Simulation summary

Q: What does r2SCAN+D3(BJ) give for HfZrTiSe6 [Cm, no. 8]?
A: The mixing enthalpy with respect to C2/m Zr2TiSe6 and C2/m Hf2TiSe6 is 0.248 meV per atom.